DFT results

## Y2SnN [P63/mmc]
DFT-PBEsol results
min. optical phonon freq. at Γ (imag. as negative): 57.89 cm⁻¹

## Sr2Rh [Fm-3m], (311) surface, 10.9 Å film
DFT-PBEsol results
remark: doubtful: the cells may differ in a second way, such as a distortion that only some of them made, so their differences needn't come from the stated change
work function: 2.47 eV

## LaZnSi [P63/mmc], (11-20) facet, d_slab = 6.3 Å
DFT-HSE06 results
N(E) within ~0.2 eV of EF: 0.464 states/eV per atom

## ScPb2BiO6 [P21/c], neutral Sc_Pb, periodic cell with 40 atoms
DFT-PBEsol results
computed widest gap in the density of states around EF: 1.154 eV
computed E_LUMO − E_HOMO: 0.000 eV

## β-sodium gallate, (010) facet, d_slab = 3.6 Å
DFT-HSE06 results
computed minimum vertical band gap: 3.777 eV

## LaIrSiP [P4/nmm], Co_Ir, 1 in every 8 substituted
optB88-vdW results
N(E) within ~0.4 eV of EF: 0.394 states/eV per atom

## Sn3GeSi10 [Cm], Bi_Si (site 9 of 10), 1 in every 50 substituted
DFT-HSE06 results
N(E) within ~0.4 eV of EF: 0.102 states/eV per atom

## MnBe5Te6 [Cm]
DFT-PBEsol results
remark: doubtful
electron band mass: 0.94 m_0

## La5B2N4O2 [P-1], F_O, 1 in every 4 substituted
DFT-r2SCAN results
lattice constant a: 3.665 angstrom
b-axis length: 6.522 angstrom
c lattice constant: 9.055 angstrom
mean distance between the dopant and its 7 nearest neighbours: 2.789 angstrom
atomic volume change ΔΩ/Ω0: 0.594 %

## V5Al [Cmmm]
r2SCAN+D3(BJ)-ATM results
atomic volume: 13.4 Å3/atom

## Sc4NiPt3Se14 [R-3m]
PET-OMat-S (machine-learned potential) results
arithmetic mean of the Voigt and Reuss shear moduli: 31.29 GPa
E_Hill: 83.72 GPa
Γ-point frequency of the computational cell's topmost phonon branch: 258.6 cm⁻¹
enthalpy of mixing ΔH_mix from the Fd-3m end members Sc2Ni2Se7 and Sc2Pt2Se7: 1.654 meV/atom
Poisson's ratio from the Hill-averaged bulk and shear moduli: 0.338
longitudinal sound velocity vl (polycrystalline): 4.412 km/s

## In2Ga2AlN5 [Cm], neutral Ga interstitial, 30-atom cell, from the pure elements
DFT-PBEsol results
energy of formation: 6.09 eV

## ZnCr2SnO6 [R3], F_O (site 2 of 2), 1 in every 24 substituted
DFT (LDA) results
net spin magnetisation per cell: 24.93 Bohr magnetons
maximum spin magnetic moment on a single atom: 3.031 Bohr magnetons

## Pb7S2Se2Te3 [C2/m], neutral Se-on-S antisite, 42-atom cell, from the pure elements
DFT-PBEsol results
energy of formation: 0.02 eV

## Ba2Zn3In2 [C2/m], neutral Zn interstitial, 28-atom cell
DFT-PBEsol results
maximum host-atom displacement: 0.666 angstrom

## Cu2SnS2Se [Cmc21], (110) surface, 17.3 Å film
optB86b-vdW results
EA: 5.00 eV

## NiSn6Bi [C2/m]
DFT-HSE06 results
remark: doubtful: it includes the strain energy of another functional's geometry
formation energy per atom: 0.06 eV/atom

## RuCo2Ni2Al5 [P4mm], (110) facet, d_slab = 6.2 Å
DFT-PBEsol results
remark: doubtful: the cells may be in different spin or electronic states, so their differences needn't come from the stated change
net magnetic moment μ: 0.01 μB/atom

## LuAu3 [Pmmn]
DFT-r2SCAN results
lattice constant a: 4.954 angstrom
b-axis length: 6.060 angstrom
c lattice constant: 5.071 angstrom
ρ: 16.71 g/cm³
mean nearest-neighbour distance: 2.934 angstrom
shortest interatomic contact: 2.929 angstrom

## Pb3Ga3Ge2SbO14 [P321], Cu_Pb, 1 in every 6 substituted
PET-OMat-S (machine-learned potential) results
ΔE_sub: 2.75 eV

## Ga3N2As [P63mc], Mn substituting for Ga (next to 4 N), 1 in 24
DFT-r2SCAN results
remark: doubtful: the moment doesn't fit the electron count, so bands are partly filled on this k-mesh
net spin magnetisation per cell: 4.668 Bohr magnetons
maximum spin magnetic moment on a single atom: 4.136 Bohr magnetons

## Hf5Ti5Ge6 [Amm2], neutral V_Hf (next to 5 Ge, 5 Hf and 5 Ti), periodic cell with 32 atoms
rev-vdW-DF2 results
N(E) within ~0.4 eV of EF: 0.621 states/eV per atom

## Ag8SbAsP [C2]
DFT-r2SCAN results
N(E) within ~0.4 eV of EF: 0.218 states/eV per atom

## Ba2Nb5O9 [P4/mmm], Cd_Nb (5-fold site), 1 in every 10 substituted
DFT-PBEsol results
ΔE_sub: 3.13 eV